GaAs (111)A (clean, 2x2 reconstruction), neutral Sb atom on As's site, in-plane supercell area 1.66 nm² | ωB97M-V//r2SCAN+rVV10 (remark: r2SCAN+rVV10 missed its lab check) | ΔE_seg from atomic layer 6 to a fourfold site of atomic layer 2 (top layer = 1), negative if favourable -0.17 eV | E_seg(L6→L2, threefold), negative for favourable segregation -0.13 eV | ΔE(6→4), negative when favorable -0.06 eV